BiVO4 (space group P21/m) by DFT (r2SCAN) => calculated Eg (direct) 3.20 eV
cubic TaIn₃S₄ (space group I-43m, No. 217) by hybrid DFT (HSE06) => calculated Eg (direct) 2.76 eV